At the vdW-DF level, a neutral Se vacancy (next to 3 Cd and 3 Mg) in MgCd2Sn2Se5 in Cm (30-atom cell) shows a DOS near E_F (about ±0.4 eV) of 0.040 states/eV per atom. At the HSE06 level, InAlBP3 in Imm2 shows a calculated smallest direct gap of 1.211 eV. According to DD-r²SCANH, the Ir_Si defect in cubic perovskite SrSiO3 (25% Ir doping) (remark: doubtful: the run may have ended in a false, metastable or unconverged electronic or spin state) has a calculated max. energy gap near E_F of 3.518 eV, a calculated energy separation between the highest filled and lowest empty states of 0.000 eV and a largest atomic spin magnetic moment of 0.551 μ_B. According to mBEEF, the Zn_Al defect (site 1 of 2) in Ga4Al3Sb7 in #1 (sublattice concentration 1/6) has a calculated max. energy gap near E_F of 0.831 eV and a calculated energy separation between the highest filled and lowest empty states of 0.000 eV. According to r²SCAN+D3(BJ), AlGaSe2 in #8 has a volume of 25 Å³/atom. At the MACE-MPA-0 (machine-learned potential) level, Sc5IrZn4 in #123 shows a K_0 of 74 GPa. At the r2SCAN level, the Hf2FeCu(110) surface in #225 (4.5 Å thick) shows a total magnetic moment per atom of 0.1 Bohr magnetons per atom. According to MGGAC, Ca3Mg2Ag in P4/mmm has a calculated energy gap of 0.0 eV. According to r²SCAN+SOC, the Zr3Ti2TaN6(010) surface in #12 (9.4 Å thick) (remark: doubtful: it includes the strain energy of another functional's geometry) has a specific surface energy of 2.5 J m-2. At the r2SCAN level, the Ti3Mo5(010) surface in #12 (9.0 Å thick) shows a specific surface energy of 2.5 J m-2. According to r2SCAN, the Zn_Au defect in Sc3CoAu2 in #123 (25% Zn doping) (remark: doubtful) has a cell spin magnetic moment of 1.112 μ_B. At the HSE06 level, the Au2Ag8In(110) surface in #12 (7.9 Å thick) (remark: doubtful: it includes the strain energy of another functional's geometry) shows a specific surface energy of 0.9 J m-2.